orthorhombic Ti2RuO6 (Cmmm, No. 65) by r2SCAN -> volume 10.5 Å³/atom
tetragonal TaGaC (I4/mmm, No. 139) by r2SCAN -> volume 14.1 Å³/atom
orthorhombic MgNiRuO4 (Imma, No. 74) by r²SCAN+U -> bulk modulus 170 GPa
(001) monoclinic B2N2Se surface (P21, No. 4) by r2SCAN -> surface energy 0.03 J/m2
orthorhombic CaSc2Ni (Cmcm, No. 63) by r2SCAN -> formation energy -0.09 eV/atom
orthorhombic SrAl3B (Pmmm, No. 47) by r2SCAN -> volume 19.6 Å³/atom
MgIn2Sb2 (R-3m) by r²SCAN+rVV10 -> bulk modulus 45 GPa
(010) orthorhombic MoMn4C2 surface (Cmcm, No. 63) by r2SCAN -> surface energy 1.74 J/m2
triclinic La2CeTh4O13 (P1, No. 1) by r2SCAN -> volume 15.5 Å³/atom
FeGaO3 (P63/mmc) by r²SCAN+U -> gain of a spin spiral over the lowest collinear order 17.9 meV per magnetic atom, twist of the spin spiral 756 ° per nm, period of the spin spiral 5 Å, angle from collinear of the spiral's nearest spins that turn 60 °
orthorhombic CuMoTe2S6 (Pca21, No. 29) by r²SCAN+rVV10 -> formation energy -0.27 eV/atom
rhombohedral NdNi2SbO6 (R3, No. 146) by r²SCAN+U+rVV10 (remark: 4f levels left out) -> theoretical least direct gap 3.04 eV